crystal  symmetry  system  functional  volume [Å3/atom]
SnWO5  Pm  +1.5% biaxial strain in the (001) plane  SevenNet-0 (machine-learned potential)  14.7
RuNi  R3̄m  -  DFT-PBE  12.5